Compound	Symmetry	System	Functional	Remark	Result
ScAl3	Pm-3m	Mn substituting for Al at the (111) coherent twin boundary	DFT-r2SCAN	-	Q_Bader(Mn), site nearest the fault plane -0.43 e; d_min(Mn–X) at the site nearest the fault plane, X = any neighboring atom 2.739 Å; net atomic charge of Mn from Bader analysis, far from the fault -0.37 e; dNN(Mn) far from the fault 2.831 Å; relaxation volume at a bulk-like site far from the fault plane 0.8 Å³
one manganese atom on free-standing graphene with a six-atom hole (one ring) whose 6 rim atoms each carry one hydrogen atom	-	in its adsorbed configuration	r²SCAN+rVV10	-	Mn Bader charge 0.65 e; Hirshfeld spin moment of Mn 5.20 μB; net spin magnetization 5 μB; minimum Mn–C distance 2.28 Å
InN	P63mc	manganese on the indium site at the (10-10) inversion domain boundary (IDB*), net charge -1 e	DFT-r2SCAN	the charge may not stay on the guest	Q_Bader(Mn), site nearest the fault plane 1.39 e; d_min(Mn–X) at the site nearest the fault plane, X = any neighboring atom 2.069 Å; net atomic charge of Mn from Bader analysis, far from the fault 1.39 e; dNN(Mn) far from the fault 2.082 Å
Mn single atom on defective free-standing 1H-WSe2 monolayer with a four-atom vacancy (1 W + 3 neighbouring Se) cut from the upper side	-	relaxed adsorption geometry, approach from above	r²SCAN+rVV10	-	Mn Bader charge 0.78 e; Hirshfeld spin moment of Mn 3.55 μB; net spin magnetization 3 μB; minimum Mn–Se distance 2.41 Å; minimum Mn–W distance 2.85 Å